LAK run on K3Zn2F7 in I4/mmm (remark: doubtful: it includes the strain energy of another functional's geometry) finished: formation energy = -3.00 eV per atom
DFT (LDA) run on CBrN in #59 (remark: doubtful: it relaxed to a cell whose proportions differ from the given one's by over 8%) finished: calculated smallest direct gap = 4.989 eV